Calculated properties

crystal; symmetry; case; functional; remark; result
oxygen vacancy with an added chlorine atom near the interface of monoclinic HfO₂(001) deposited on amorphous SiO₂; -; m-HfO₂ side of interface 1, defect-interface separation 0.2 Å; HSE06; "one site in one model; the defect moves or rebonds away from this site; its depth differs with its charge; this method missed its lab check"; A_iso(177Hf) of the atom with the highest spin population, q = 0 220.4 MHz
CHCHCCHCO(ads) → CHCHCCH(ads) + CO(ads) on Ir(100); -; -; r2SCAN+rVV10//rev-vdW-DF2; not checked against measurements; reaction energy with each species adsorbed separately -1.05 eV
Si₃N₄/Al₀.₂₅Ga₀.₇₅N structure with polar interfaces; -; "N atom (bonded to 1 N at 1.65 Å, 2 Si at 1.75 to 1.86 Å and 1 Ga at 2.10 Å; 3.4 Å from the defect's centre; 1.3 Å into the amorphous Si3N4 from the interface at the metal face (0001) of Al0.25Ga0.75N) at an N dangling bond (backed by two Si and one Al) with Se in place of the N (charge +2; 1.4 Å into the amorphous Si3N4 from the interface at the metal face (0001) of Al0.25Ga0.75N) in a stack"; HSE06 ΔSCF; "atoms' shifts narrowly missed their lab check; one small model of the interface; includes a wider rearrangement of the stack; its carriers may lie in a trap of the stack's own; a bond of the stack has broken"; N 1s core-level shift relative to the same atom in the defect-free structure 3.14 eV
PtAl2; Fm-3m; Sb on Pt's site, rich limits set by the pure elements or spontaneous vacancies, ignoring other compounds; optB86b-vdW on r2SCAN geometries; not checked against measurements; "heat of solution of bulk antimony at the Pt-rich limit 2.45 eV; heat of solution of bulk antimony at the Al-rich limit -0.20 eV"
the aqueous oxidation of the Ge-Se bond of GeH2(OH)-SeGeH3 (a cluster model of GeSe) by H2O2; -; 3 further explicit waters, etchant at 1 mol/L, an alternative to the lowest path found, multistep oxidation; PBE0-D3(BJ)/SMD//B3LYP-D4; this method missed its lab check; Δ‡G at 25 °C (greatest increase from the reactants or any preceding local minimum) 116.8 kJ/mol
β-Ga2O3; C2/m; Al on Ga's site next to Fe on Ga's site, charge 0, spin 5/2, on the Ga site with 6 O at a mean 2.00 Å and the Ga site with 6 O at a mean 2.00 Å, about C1 symmetry, nucleus: Fe with 6 O at 1.96 to 2.14 Å, part of the defect and with the most spin; HSE06; -; "local spin population from Voronoi analysis 4.310 electrons; spin-up minus spin-down s occupation in the atom's PAW sphere 0.013 electrons; p-orbital spin population in the atom's PAW sphere 0.021 electrons; Nd↑ − Nd↓ in the atom's PAW sphere 4.237 electrons"
α-AlF3(01-12) at its sixfold site; -; reaction Al(py)* + pyridine(g) → Al(py)2* (py = pyridine) at a top Al atom (originally bonded to 6 F), 1.92 nm² cell; r2SCAN+rVV10; "not checked against measurements; a state may be metastable"; reaction energy of the ligand uptake step -0.32 eV
B-Nb₂O₅; -; barium-on-niobium substitution; r²SCAN; -; "unpaired electron count at charge +3 0.0; unpaired electron count at charge +1 0.0; unpaired electron count at charge 0 1; unpaired electron count at charge -1 0.0; unpaired electron count at charge -3 0.0; Ba site-projected magnetic moment inside the PAW augmentation sphere, defect charge 0 0.00 μB"
Si₂N₂O; Cmc2₁; carbon-on-nitrogen substitution complexed with a phosphorus-on-silicon substitution, charge -1, spin 1/2, about C1 symmetry, nucleus: Si with 1 O at 1.63 Å and 3 N at 1.71 to 1.74 Å, 3.0 Å from the atom with the most spin; HSE06; "this charge is never the stable one; the isotropic part lacks core polarization"; "smallest-magnitude principal value of the ²⁹Si hyperfine tensor -24.2 MHz; intermediate-magnitude principal value of the ²⁹Si hyperfine tensor -24.6 MHz; ²⁹Si A-tensor eigenvalue of greatest magnitude -30.1 MHz"
5-atom cobalt cluster adsorbed on the α-cristobalite SiO₂(101) surface bearing 2.4 trimethylsiloxy and 2.4 OH groups per nm²; -; without surface reaction; PBEsol; "the same calculation in r2SCAN+rVV10 missed its lab check; may include a change of the surface itself; an atom lies within the surface; rests on an intact structure that is metastable against reacting with the surface; the flat form may be barely stable, or a saddle; the flat form isn't level"; energy change on going from the flat-lying to the heaped or upright form -1.27 eV
AlN(10-10), with one OH on each top Al and one H on each top N; -; etch step *Al + *OH + HF(g) + H2O(g) → *Al-F + H2O(g) + H2O(g) (HF turning OH into H2O, with H2O as the proton's relay), 0.93 nm² cell; HSE06-D3(BJ)//r2SCAN+rVV10; the surface is metastable, as it has a lower form; lowest unoccupied energy level of the slab relative to vacuum after the reaction step and removal of any gaseous product -1.91 eV
CH₃I adsorbate on Al/Cu-terminated η2-CuAl(001) slab (axes b < c < a); -; -; detailed balance with unit sticking on rev-vdW-DF2; this method missed its lab check on binding energies; "log10(k_des/s⁻¹) at 200 °C 9.0; log10(k_des/s⁻¹) at 300 °C 9.9; log10(k_des/s⁻¹) at 400 °C 10.5"
baddeleyite (ZrO₂); -; silicon-on-zirconium substitution complexed with an yttrium-on-zirconium substitution, lowest formation energy configuration for each q; r²SCAN; not checked against measurements; "relaxation volume in charge state -1 with the Fermi level at the valence band maximum 12.5 Å³; relaxation volume of the defect with charge -1, electron chemical potential at the CBM 12.4 Å³; rate of change of the formation energy with equibiaxial tensile strain in (001), charge -1, Fermi level at the top of the valence band 9 meV/%; rate of change of formation energy with axial tensile strain, stress applied along [100] only, charge -1, electron chemical potential at the valence band maximum -68 meV/%"
Br–Si(100)(2×1) with one Si–Br bond per dimer atom; -; "O atom (in Cl2MoO2; bonded to Mo) of reacted MoO2Cl2 (turned into BrCl2MoO2 (with Br from the slab, on Si)), 0.85 nm⁻² coverage"; HSE06 ΔSCF on r2SCAN+rVV10 geometries; "its lab check passed, but had no case like this; other products may be lower; less sure, as electrons probably drifted into a level that the hole pulls down"; O 1s BE (vs. E_vac of the adsorbate-free surface, one-point calibration to experiment) 536.74 eV
aminated monoclinic HfO2(001), with 3.8 bridging NH2 and 3.8 bridging OH per nm², after adding 3.8 HF per nm²; -; one impact of a neutral 50 eV Ar atom, incident along the surface normal, on a trajectory passing 0.12 Å from the F atom 0.3 Å above the top and 1.94 Å from the Hf atom 0.8 Å below the top, substrate at 0 K, at the moment of maximum force on the projectile; r2SCAN+rVV10 on r2SCAN geometries; "not checked against measurements; one trajectory, not a mean"; potential energy relative to the slab at rest and the projectile at infinity 17.74 eV
gas-phase ion-pair formation e⁻ + ScCp2(SH) → ScCp(SH)⁺ + Cp⁻ + e⁻; -; -; ωB97M-V//ωB97X-D3(BJ); not checked against measurements; thermodynamic energy threshold E_thr at 0 K 8.50 eV